Calculated properties

GGA-PBEsol run on Cl-for-Ti substitutional defect at the coincidence heterointerface between C54 TiSi2(001) and N-terminated wurtzite AlN(000-1), one solute atom in 0.79 nm², cells matched 4:9 at the surfaces, in-plane twist 0.1°, AlN strains 2.5% and 1.9%, abc setting ordered shortest to longest (remark: not checked against measurements; an idealized interface, with no sites tried inside the AlN; the solute relaxes over 1 Å off that site) finished: E_seg,min (from a substitutional site in bulk TiSi2, negative if bound) = -3.05 eV
r²SCAN run on Ru substituting for Ti at the coherent interface of C54 TiSi2(001) with O-terminated α-quartz SiO2(0001), substituting for Ti 1.3 Å from the interface plane, one solute atom per 0.59 nm², matched at 1:1 surface cells, rotated by 0.1°, SiO2 strained by -2.9% and -3.4%, with a the shortest axis and c the longest (remark: not checked against measurements; an idealized interface, with no sites tried inside the SiO2) finished: E_seg vs. substitutional solute in bulk TiSi2 (E_seg < 0: segregation favored) = -0.43 eV